Simulation summary

With PBEsol + non-self-consistent spin-orbit coupling on rescaled r2SCAN geometries, we obtain for a free-standing 0.98 nm diameter [0001] nanowire of Al3Ir [P63/mmc] (38 atoms per repeat, as Al28Ir10) (remark: partly reconstructed from the ideal cut; run without spin, though it may be magnetic) a N(E_F) of 0.537 states/(eV atom).